tetragonal (P42/nmc) Hf0.5Zr0.5O2:Fe with Fe at a cation-site fraction of 12.5% and compensating V_O at an O-site fraction of 3.12%, stress-free, one quasi-random Hf14Zr14Fe4O62 cell; hybrid DFT (HSE06) (remark: the same calculation in r2SCAN+rVV10 missed its lab check; the tetragonal cell is distorted, and is tetragonal only on average); average low-frequency dielectric constant at constant strain 27.0; smallest principal value of εr^S (static) 23.0; second-largest principal static permittivity at constant strain 28.7; maximum principal static dielectric constant, strain-clamped 29.4
SiF4 on an amorphous Al2O3 film surface with [OH] = 7.2 nm⁻², coverage 0.90 per nm², intact; HSE06-D3//r²SCAN+rVV10 (remark: not checked against measurements; one small patch, and a learned potential made the glass; the surface is metastable, as it has a lower form; a bond of the surface opens); E_ads (negative for stable adsorption) -1.13 eV
reaction Ru(cymene)(chd)(g) + 16 O2(g) → Ru(s) + 16 CO2(g) + 11 H2(g), chd: 1,3-cyclohexadiene, cymene: p-cymene; r²SCAN+rVV10//rev-vdW-DF2 (remark: this method missed its lab check, putting depositions too far uphill); electronic energy of reaction -60.16 eV; reaction free energy at 200 °C with each gas at 1 bar -67.29 eV; reaction free energy at 300 °C with each gas at 1 bar -68.44 eV; reaction free energy at 400 °C with each gas at 1 bar -69.63 eV
SiCl* on Si-terminated PtSi(011) (axis setting b < a < c), 1.58 nm² cell; optB88-vdW//rev-vdW-DF2 (remark: not checked against measurements; the surface itself rearranges); adlayer formation energy per adsorbate at 7.6 nm⁻², from SiH4(g), HCl(g) and H2(g) -1.30 eV
Si, calcium interstitial, charge +1, spin 1/2, about C3v symmetry, nucleus: Si with 4 Si at 2.34 to 2.50 Å and 1 Ca at 2.83 Å, 2.83 Å from the atom with the most spin, mean of 3 alike; hybrid DFT (HSE06) (remark: probably depends on the cell's size); spin density integrated over the atom's Voronoi cell 0.044 electrons; local p-channel spin population (PAW-sphere projection) 0.012 electrons; d contribution to the site's PAW-sphere spin magnetisation 0.001 electrons
monoclinic HfO2 (No. 14), iron interstitial, charge +2, spin 2, about Ci symmetry, nucleus: Fe with 4 O at 1.94 to 1.98 Å and 2 Hf at 2.54 Å, part of the defect and with the most spin; hybrid DFT (HSE06) (remark: transition-metal guests' couplings missed their lab check; the orbital term is left out, and may be large); isotropic ⁵⁷Fe hyperfine coupling constant A_iso -12.5 MHz; ⁵⁷Fe dipolar hyperfine parameter A_dip (A∥ = A_iso + 2A_dip) -5.27 MHz
Al2MgO4 spinel (No. 227), fluorine dopant on an oxygen site, with the pure elements as reservoirs; hybrid DFT (HSE06) (remark: not checked against measurements); E_form (EF at midgap) -0.14 eV; preferred defect charge q with the electron chemical potential at mid-gap 1 e; defect formation energy at the valence band maximum (q = +1) -3.73 eV
HfF4(100) carrying one additional HfF4 formula unit, reaction Hf* + 4 F* + HBr(g) → HfF3Br(g) + HF(g) at the added Hf atom (originally bonded to 6 F), 1.52 nm² cell; HSE06-D3(BJ)//r²SCAN+rVV10 (remark: r2SCAN+rVV10 missed its lab check on which materials etch); overall energy of reaction per atom etched 1.80 eV
ring-opening reaction of cyclo[CH(O)CHCHCHCH]* to adsorbed CHCHCHCHCHO over Mo(110); RPBE//rev-vdW-DF2; activation energy from the adsorbed reactant 0.79 eV
isolated neutral Y–La diatomic system, lowest electronic state found, head-on collision, by centre-of-mass energy; scalar-relativistic r²SCAN (remark: not checked against measurements); closest-approach distance at 300 eV 0.969 Å; closest-approach distance at 1000 eV 0.704 Å; closest-approach distance at 3000 eV 0.504 Å
BC adsorbed on the Al/Rh-terminated RhAl(110) surface; rev-vdW-DF2; shortest B-Rh distance (adsorbate B, surface Rh) 2.01 Å; shortest B-Al distance (adsorbate B, surface Al) 2.22 Å; shortest C-Rh distance (adsorbate C, surface Rh) 1.99 Å; shortest C-Al distance (adsorbate C, surface Al) 2.10 Å; B–C bond length in the adsorbate 1.43 Å
gas-phase formation of GaH(CH3)2 and CH3SiH2SiH3 from Ga(CH3)3 and Si2H6 via ligand exchange; ωB97X-D3(BJ); ΔSr(T = 298 K, P = 1 bar) 13.3 J/(mol K); vibrational zero-point term in ΔrH 1.3 kJ mol⁻¹
clean (110) facet of W, full inhibitor layer of 1-octanethiol (bound by OctSH → C8H17S* + ½ H2), 1.48 nm² cell, 6.1 molecules per nm²; r²SCAN+rVV10; largest gap diameter with the least tightly bound molecule missing 2.8 Å; projected vdW area of the molecules per unit surface area, overlaps counted once 0.99; largest pinhole diameter 0.2 Å; average height of each molecule's highest atom above the surface 13.2 Å
the gas-phase abstraction TaF5 + H → TaF4 + HF; PBE0-D3(BJ)//ωB97X-D3(BJ) (remark: the same calculation in ωB97M-V missed its lab check on transition metals' reaction enthalpies; strong spin-orbit coupling is left out); reaction enthalpy ΔHr (298 K) 13.7 kJ mol⁻¹
gas-phase electron-impact dissociative ionization e + LaF2 → LaF⁺ + F + 2e; PBE0-D3(BJ)//ωB97X-D3(BJ) (remark: not checked against measurements); thermodynamic threshold (T = 0 K) 12.08 eV
gas-phase dissociative electron attachment e⁻ + GeMe2Et → GeMe2⁻ + C2H5; PBE0-D3(BJ)//ωB97X-D3(BJ) (remark: not checked against measurements); thermodynamic threshold (T = 0 K) 1.36 eV
HfCp2Me2 adsorbed on bare Cu2O(111), coverage 0.81 per nm², intact; rev-vdW-DF2//r²SCAN+rVV10 (remark: not checked against measurements; the surface is metastable, as it has a lower form; at best metastable, as a reacted form is lower in r2SCAN+rVV10); E_ads (negative for stable adsorption) -1.48 eV
reaction Ta(N(CH3)2)5(NH2)* → Ta(N(CH3)2)4(NH2)* + N(CH3)2* on N-terminated ε-TaN(10-11); RPBE//rev-vdW-DF2; activation energy from the adsorbed reactant 0.21 eV
tetragonal (P42/nmc) HfO2 with uncompensated vacancies on 3.12% of the O sites, clamped to the polar phase's (001) plane at 0% biaxial strain, in its own lowest orientation, Hf32O62 cell; r²SCAN+rVV10; average AIM (Bader) charge of Hf 2.66 e; average AIM (Bader) charge of O -1.37 e
gas-phase dissociation InMe(SiH3) → In(SiH3) + CH3; ωB97M-V//ωB97X-D3(BJ) (remark: not checked against measurements); bond dissociation energy at 0 K 1.28 eV
NTi (No. 225), [011] step on the (100) surface, unreconstructed, one layer high, from the vicinal (3 -1 1) surface with terraces 4.5 Å wide, second lowest-energy edge termination in PBEsol at midway chemical potentials, whose least coordinated atom is Ti with 3 neighbours, with 0.5 fewer N atoms per period than the crystal and its terraces would have, for the N atom with 5 neighbours within 2.53 Å; DFT (PBEsol); outward displacement from the bulk position normal to the vicinal surface 0.08 Å; mean bond-length relaxation (d − d_bulk)/d_bulk -1.7 %
Rh (No. 225), free-standing (100) slab, 0.76 nm thick,, 4 atomic layers, with 6.9 Cl atoms/nm² adsorbed in an ordered layer on the top face, 300 K, current along [001]; DFT (r2SCAN) (remark: not checked against measurements; for the clean film: magnetic here, unlike the bulk, perhaps spuriously; for the clean film: functionals differ widely on its moments); ballistic conductance normalized to the clean-film value in the same crystallographic direction 0.862
a-InGaZnO4, O atom (bonded to 2 In and 1 Zn; 3.98 Å from the defect) at an O vacancy holding one H (charge -1; as H on metal; the missing O was bonded to 3 In and 1 Zn; nearest metals In at 2.1 Å, Zn at 2.3 Å, In at 2.5 Å, In at 2.8 Å and Ga at 3.0 Å); HSE06 on r²SCAN geometries (remark: such values missed their lab check; a learned potential made the glass; it may ionize in a larger cell; metals trap two of the electrons, and in HSE06 such forms are almost never as stable as charge +1; includes a lasting rearrangement of the glass); ¹⁷O C_Q 5.51 MHz
amorphous In-Ga-Zn-O (In:Ga:Zn = 4:1:1), O atom (bonded to 2 In and 2 Ga; 3.60 Å from the defect) at an O vacancy holding two H (charge 0; as two H on metals; the missing O was bonded to 2 In, 1 Ga and 1 Zn; nearest metals Ga at 2.0 Å, In at 2.4 Å, Zn at 2.4 Å, In at 2.5 Å and In at 3.2 Å); DFT (r2SCAN) (remark: such values missed their lab check; a learned potential made the glass); ¹⁷O C_Q 2.25 MHz; ηQ 0.67